Calculated properties

crystal & case & theory & remark & emission width at 0 K (hole capture at charge +1) [eV] \\
\hline
monoclinic HfO2 & O vacancy defect adjacent to substitutional Sn on the Hf site, O site surrounded by 3 Hf atoms averaging 2.08 Å away, m_tot(q = +2) = 0 μB, m_tot(q = +1) = 1 μB, q = +2 not in its ground-state configuration & DD-r²SCAN & one charge is never the lowest (negative U); the host also self-traps holes; such values missed their lab check & 0.55 \\